HSE06 on r2SCAN geometries run on amorphous indium zinc oxide with an atomic In:Zn ratio of 5:1, O atom (bonded to 3 In and 1 Zn; 2.79 Å from the defect) at interstitial H (charge -1; as a hydroxyl; nearest metals Zn at 2.5 Å, In at 2.7 Å, In at 2.9 Å, In at 2.9 Å and In at 3.1 Å) (remark: such values missed their lab check; a learned potential made the glass; it may ionize in a larger cell; metals trap two of the electrons, and in HSE06 such forms are almost never as stable as charge +1; includes a lasting rearrangement of the glass) finished: ¹⁷O quadrupolar coupling constant C_Q = 3.27 MHz
LAK on r2SCAN geometries run on amorphous indium gallium oxide with an atomic In:Ga ratio of 1:1, O atom (bonded to 3 In and 1 Ga; 3.97 Å from the defect) at interstitial H (charge +1; as a hydroxyl; nearest metals In at 2.5 Å, Ga at 2.7 Å, In at 2.7 Å, In at 2.8 Å and Ga at 2.9 Å) (remark: such values missed their lab check; a learned potential made the glass) finished: ¹⁷O quadrupolar coupling constant C_Q = -2.45 MHz
LAK on r2SCAN geometries run on amorphous In-Zn oxide (In:Zn = 1:2), O atom (bonded to 1 In and 3 Zn; 3.80 Å from the defect) at interstitial H (charge +1; as a hydroxyl; nearest metals Zn at 2.4 Å, Zn at 2.5 Å, In at 2.7 Å, In at 2.7 Å and Zn at 3.0 Å) (remark: such values missed their lab check; a learned potential made the glass; the sign means little, as η is near 1) finished: ¹⁷O quadrupolar coupling constant C_Q = -2.73 MHz
HSE06 on r2SCAN geometries run on amorphous gallium zinc oxide with an atomic Ga:Zn ratio of 5:1, O atom (bonded to 2 Ga; 2.38 Å from the defect) at interstitial H (charge -1; as a hydroxyl; nearest metals Zn at 2.5 Å, Ga at 2.5 Å, Zn at 2.6 Å, Ga at 2.8 Å and Ga at 3.0 Å) (remark: such values missed their lab check; a learned potential made the glass; metals trap two of the electrons) finished: ¹⁷O quadrupolar coupling constant C_Q = 5.81 MHz
LAK on r2SCAN geometries run on amorphous In-Ga-Zn oxide (In:Ga:Zn = 5:1:3), O atom (bonded to 2 In, 1 Ga and 1 Zn; 2.60 Å from the defect) at an O vacancy holding one H (charge -1; as H on metal; the missing O was bonded to 3 In and 1 Zn; nearest metals In at 1.6 Å, In at 2.0 Å, Zn at 2.1 Å, In at 2.7 Å and In at 3.4 Å) (remark: such values missed their lab check; a learned potential made the glass; it may ionize in a larger cell; metals trap two of the electrons, and in HSE06 such forms are almost never as stable as charge +1) finished: ¹⁷O quadrupolar coupling constant C_Q = -2.09 MHz
LAK on r2SCAN geometries run on amorphous 2:1:2 indium-gallium-zinc oxide, O atom (bonded to 3 In; 3.06 Å from the defect) at interstitial H (charge -1; as a hydroxyl; nearest metals Zn at 2.6 Å, In at 2.6 Å, In at 2.9 Å, In at 2.9 Å and In at 3.0 Å) (remark: such values missed their lab check; a learned potential made the glass; it may ionize in a larger cell; metals trap two of the electrons, and in HSE06 such forms are almost never as stable as charge +1) finished: ¹⁷O quadrupolar coupling constant C_Q = 5.04 MHz
r2SCAN run on amorphous 1:2:1 indium-gallium-zinc oxide, O atom (bonded to 3 Ga at 1.83 to 2.03 Å), quenched sample no. 8, free of defects (remark: such values missed their lab check; a learned potential made the glass) finished: ¹⁷O quadrupolar coupling constant C_Q = 5.87 MHz, asymmetry parameter of the nuclear quadrupole interaction = 0.44
HSE06 on r2SCAN geometries run on amorphous In-Ga-Zn oxide (In:Ga:Zn = 2:3:1), O atom (bonded to 2 In and 1 Ga; 3.18 Å from the defect) at interstitial H (charge +1; as a hydroxyl; nearest metals Ga at 2.5 Å, In at 2.6 Å, In at 2.6 Å, In at 2.8 Å and Zn at 3.2 Å) (remark: such values missed their lab check; a learned potential made the glass; includes a lasting rearrangement of the glass) finished: ¹⁷O quadrupolar coupling constant C_Q = 5.61 MHz
HSE06 on r2SCAN geometries run on glassy InGaZnO4, O atom (bonded to 3 In and 1 Zn; 3.35 Å from the defect) at an O vacancy (charge +2; the missing O was bonded to 2 In and 2 Ga; nearest metals In at 2.2 Å, Ga at 2.3 Å, Ga at 2.4 Å, In at 2.7 Å and Ga at 3.3 Å) (remark: such values missed their lab check; a learned potential made the glass) finished: ¹⁷O quadrupolar coupling constant C_Q = -1.46 MHz
HSE06 on r2SCAN geometries run on amorphous 1:3:6 indium-gallium-zinc oxide, O atom (bonded to 1 Ga and 3 Zn; 3.08 Å from the defect) at interstitial H (charge -1; as a hydroxyl; nearest metals Ga at 2.3 Å, Zn at 2.3 Å, Zn at 2.6 Å, Zn at 2.7 Å and Zn at 2.8 Å) (remark: such values missed their lab check; a learned potential made the glass; metals trap two of the electrons, and in HSE06 such forms are almost never as stable as charge +1) finished: ¹⁷O quadrupolar coupling constant C_Q = -4.29 MHz
HSE06 on r2SCAN geometries run on amorphous indium gallium oxide with an atomic In:Ga ratio of 2:1, O atom (bonded to 4 Ga at 1.90 to 2.15 Å), quenched sample no. 4, free of defects (remark: such values missed their lab check; a learned potential made the glass) finished: ¹⁷O quadrupolar coupling constant C_Q = 1.59 MHz
r2SCAN run on amorphous 1:3:2 indium-gallium-zinc oxide, O atom (bonded to 1 In, 1 Ga and 2 Zn at 1.85 to 2.41 Å), quenched sample no. 8, free of defects (remark: such values missed their lab check; a learned potential made the glass) finished: ¹⁷O quadrupolar coupling constant C_Q = -2.15 MHz, asymmetry parameter of the nuclear quadrupole interaction = 0.72
r2SCAN run on amorphous 2:1:3 indium-gallium-zinc oxide, O atom (bonded to 1 In and 2 Ga at 1.80 to 2.09 Å), quenched sample no. 6, free of defects (remark: such values missed their lab check; a learned potential made the glass) finished: ¹⁷O quadrupolar coupling constant C_Q = 5.00 MHz, asymmetry parameter of the nuclear quadrupole interaction = 0.08
HSE06 on r2SCAN geometries run on amorphous indium zinc oxide with an atomic In:Zn ratio of 2:1, O atom (bonded to 3 In and 1 Zn at 2.07 to 2.32 Å), quenched sample no. 7, free of defects (remark: such values missed their lab check; a learned potential made the glass) finished: ¹⁷O quadrupolar coupling constant C_Q = -4.07 MHz
HSE06 on r2SCAN geometries run on amorphous indium zinc oxide with an atomic In:Zn ratio of 1:1, O atom (bonded to 3 In and 1 Zn; 2.86 Å from the defect) at interstitial H (charge +1; as a hydroxyl; nearest metals Zn at 2.5 Å, In at 2.6 Å, In at 2.6 Å, In at 2.7 Å and In at 3.1 Å) (remark: such values missed their lab check; a learned potential made the glass; includes a lasting rearrangement of the glass) finished: ¹⁷O quadrupolar coupling constant C_Q = -3.14 MHz
r2SCAN run on amorphous 4:1:1 indium-gallium-zinc oxide, O atom (bonded to 2 In and 1 Ga; 2.85 Å from the defect) at an O vacancy holding two H (charge 0; as two H on metals; the missing O was bonded to 3 In and 1 Zn; nearest metals In at 2.2 Å, Zn at 2.2 Å, In at 2.3 Å, In at 2.5 Å and Ga at 3.2 Å) (remark: such values missed their lab check; a learned potential made the glass) finished: ¹⁷O quadrupolar coupling constant C_Q = 3.98 MHz, asymmetry parameter of the nuclear quadrupole interaction = 0.29
LAK on r2SCAN geometries run on amorphous 3:2:1 indium-gallium-zinc oxide, O atom (bonded to 3 In; to 2 In and 1 Ga without the defect; 3.46 Å from the defect) at an O vacancy (charge +2; the missing O was bonded to 1 In and 2 Ga; nearest metals Ga at 1.9 Å, Ga at 2.1 Å, In at 2.1 Å, In at 3.3 Å and Ga at 3.5 Å) (remark: such values missed their lab check; a learned potential made the glass; includes a lasting rearrangement of the glass) finished: ¹⁷O quadrupolar coupling constant C_Q = 5.46 MHz
r2SCAN run on amorphous indium gallium oxide with an atomic In:Ga ratio of 1:5, O atom (bonded to 3 Ga; 2.67 Å from the defect) at an O vacancy holding one H (charge -1; as H on metal; the missing O was bonded to 1 In and 2 Ga; nearest metals Ga at 1.4 Å, Ga at 1.6 Å, In at 2.4 Å, Ga at 2.9 Å and Ga at 3.4 Å) (remark: such values missed their lab check; a learned potential made the glass; metals trap two of the electrons, and in HSE06 such forms are almost never as stable as charge +1) finished: ¹⁷O quadrupolar coupling constant C_Q = 5.64 MHz, asymmetry parameter of the nuclear quadrupole interaction = 0.25
r2SCAN run on amorphous indium zinc oxide with an atomic In:Zn ratio of 1:3, O atom (neighbours Zn at 1.93 Å (which has 4 O), Zn at 2.03 Å (4 O), Zn at 2.11 Å (4 O), In at 2.15 Å (5 O); 2.37 Å from the defect) at an O vacancy with one H 3.5 Å away (charge -1; as H on metal; the missing O was bonded to 1 In and 3 Zn; the metals nearest to the vacant site are Zn at 1.5 Å, Zn at 2.0 Å, Zn at 2.1 Å, In at 2.1 Å and In at 3.5 Å) (remark: such values missed their lab check; a learned potential made the glass; it may ionize in a larger cell; metals trap two of the electrons, and in HSE06 such forms are almost never as stable as charge +1; the sign means little, as η is near 1) finished: ¹⁷O quadrupolar coupling constant C_Q = 2.75 MHz, asymmetry parameter of the nuclear quadrupole interaction = 0.95
r2SCAN run on amorphous gallium zinc oxide with an atomic Ga:Zn ratio of 1:2, O atom (bonded to 1 Ga and 3 Zn; 2.89 Å from the defect) at interstitial H (charge +1; as a hydroxyl; nearest metals Ga at 2.5 Å, Zn at 2.6 Å, Zn at 2.7 Å, Ga at 2.8 Å and Zn at 3.0 Å) (remark: such values missed their lab check; a learned potential made the glass; includes a lasting rearrangement of the glass) finished: ¹⁷O quadrupolar coupling constant C_Q = 1.31 MHz, asymmetry parameter of the nuclear quadrupole interaction = 0.85
r2SCAN run on amorphous 1:1:4 indium-gallium-zinc oxide, O atom (bonded to 4 Zn; 2.86 Å from the defect) at an O vacancy with one H 3.8 Å away (charge -1; as H on metal; the missing O was bonded to 1 In, 1 Ga and 2 Zn; the metals nearest to the vacant site are Zn at 1.6 Å, In at 1.6 Å, Zn at 2.1 Å, Zn at 2.4 Å and Ga at 2.9 Å) (remark: such values missed their lab check; a learned potential made the glass; it may ionize in a larger cell; metals trap two of the electrons, and in HSE06 such forms are almost never as stable as charge +1) finished: ¹⁷O quadrupolar coupling constant C_Q = -2.54 MHz, asymmetry parameter of the nuclear quadrupole interaction = 0.62
HSE06 on r2SCAN geometries run on amorphous 1:4:1 indium-gallium-zinc oxide, O atom (bonded to 1 In and 3 Ga; 3.22 Å from the defect) at interstitial H (charge -1; as a hydroxyl; nearest metals Ga at 2.5 Å, Ga at 2.5 Å, Ga at 2.7 Å, Ga at 2.9 Å and Zn at 2.9 Å) (remark: such values missed their lab check; a learned potential made the glass; metals trap two of the electrons, and in HSE06 such forms are almost never as stable as charge +1; includes a lasting rearrangement of the glass) finished: ¹⁷O quadrupolar coupling constant C_Q = 3.53 MHz
r2SCAN run on amorphous gallium zinc oxide with an atomic Ga:Zn ratio of 2:1, O atom (bonded to 1 Ga and 2 Zn; to 1 Ga and 3 Zn without the defect; 3.00 Å from the defect) at an O vacancy with one H 2.5 Å away (charge -1; as H on metal; the missing O was bonded to 2 Ga and 2 Zn; the metals nearest to the vacant site are Zn at 1.6 Å, Ga at 2.1 Å, Ga at 2.2 Å, Zn at 2.4 Å and Ga at 3.6 Å) (remark: such values missed their lab check; a learned potential made the glass; metals trap two of the electrons) finished: ¹⁷O quadrupolar coupling constant C_Q = 4.28 MHz, asymmetry parameter of the nuclear quadrupole interaction = 0.69
HSE06 on r2SCAN geometries run on amorphous gallium zinc oxide with an atomic Ga:Zn ratio of 1:5, O atom (bonded to 4 Zn at 1.91 to 2.08 Å), quenched sample no. 7, free of defects (remark: such values missed their lab check; a learned potential made the glass) finished: ¹⁷O quadrupolar coupling constant C_Q = -1.68 MHz
HSE06 on r2SCAN geometries run on glassy Ga2O3, O atom (bonded to 3 Ga at 1.82 to 2.02 Å), quenched sample no. 8, free of defects (remark: such values missed their lab check; a learned potential made the glass; the sign means little, as η is near 1) finished: ¹⁷O quadrupolar coupling constant C_Q = 5.00 MHz
r2SCAN run on amorphous gallium zinc oxide with an atomic Ga:Zn ratio of 1:1, O atom (bonded to 3 Ga and 1 Zn; to 2 Ga and 2 Zn without the defect; 2.28 Å from the defect) at an O vacancy (charge +2; the missing O was bonded to 2 Ga and 1 Zn; nearest metals Ga at 2.0 Å, Ga at 2.1 Å, Zn at 2.1 Å, Ga at 2.2 Å and Ga at 3.2 Å) (remark: such values missed their lab check; a learned potential made the glass; includes a lasting rearrangement of the glass; the sign means little, as η is near 1) finished: ¹⁷O quadrupolar coupling constant C_Q = -3.30 MHz, asymmetry parameter of the nuclear quadrupole interaction = 0.99
HSE06 on r2SCAN geometries run on amorphous In-Ga oxide (In:Ga = 3:1), O atom (bonded to 3 In; 2.33 Å from the defect) at interstitial H (charge -1; as H on metal; nearest metals Ga at 1.6 Å, In at 2.3 Å, In at 3.0 Å, Ga at 3.4 Å and In at 3.5 Å) (remark: such values missed their lab check; a learned potential made the glass; usually not the lowest form at this charge; includes a lasting rearrangement of the glass) finished: ¹⁷O quadrupolar coupling constant C_Q = 6.53 MHz
r2SCAN run on amorphous indium gallium oxide with an atomic In:Ga ratio of 1:2, O atom (bonded to 1 In and 2 Ga at 1.86 to 2.29 Å), quenched sample no. 5, free of defects (remark: such values missed their lab check; a learned potential made the glass) finished: ¹⁷O quadrupolar coupling constant C_Q = 6.50 MHz, asymmetry parameter of the nuclear quadrupole interaction = 0.30
HSE06 on r2SCAN geometries run on amorphous 2:1:1 indium-gallium-zinc oxide, O atom (bonded to 2 In, 1 Ga and 1 Zn; 3.83 Å from the defect) at interstitial H (charge +1; as a hydroxyl; nearest metals Zn at 2.5 Å, In at 2.6 Å, Zn at 2.7 Å, Ga at 2.9 Å and Zn at 2.9 Å) (remark: such values missed their lab check; a learned potential made the glass; includes a lasting rearrangement of the glass) finished: ¹⁷O quadrupolar coupling constant C_Q = -3.88 MHz
LAK on r2SCAN geometries run on amorphous In-Ga-Zn oxide (In:Ga:Zn = 5:1:6), O atom (bonded to 1 In and 2 Zn; to 2 In and 2 Zn without the defect; 3.43 Å from the defect) at an O vacancy with one H 2.6 Å away (charge -1; as H on metal; the missing O was bonded to 2 In and 2 Zn; the metals nearest to the vacant site are In at 1.6 Å, In at 1.9 Å, Zn at 2.6 Å, Zn at 2.7 Å and Zn at 2.9 Å) (remark: such values missed their lab check; a learned potential made the glass; it may ionize in a larger cell; metals trap two of the electrons, and in HSE06 such forms are almost never as stable as charge +1) finished: ¹⁷O quadrupolar coupling constant C_Q = 3.89 MHz
r2SCAN run on amorphous In2O3, O atom (bonded to 4 In; 2.74 Å from the defect) at interstitial H (charge -1; as H on metal; nearest metals In at 1.8 Å, In at 2.0 Å, In at 3.1 Å, In at 3.2 Å and In at 3.2 Å) (remark: such values missed their lab check; a learned potential made the glass; usually not the lowest form at this charge) finished: ¹⁷O quadrupolar coupling constant C_Q = 2.83 MHz, asymmetry parameter of the nuclear quadrupole interaction = 0.74
r2SCAN run on amorphous 2:2:1 indium-gallium-zinc oxide, O atom (bonded to 2 In and 1 Ga; 2.66 Å from the defect) at interstitial H (charge -1; as a hydroxyl; nearest metals In at 2.6 Å, Ga at 2.7 Å, In at 2.8 Å, Ga at 2.8 Å and In at 2.8 Å) (remark: such values missed their lab check; a learned potential made the glass; metals trap two of the electrons, and in HSE06 such forms are almost never as stable as charge +1; includes a lasting rearrangement of the glass) finished: ¹⁷O quadrupolar coupling constant C_Q = -4.00 MHz, asymmetry parameter of the nuclear quadrupole interaction = 0.82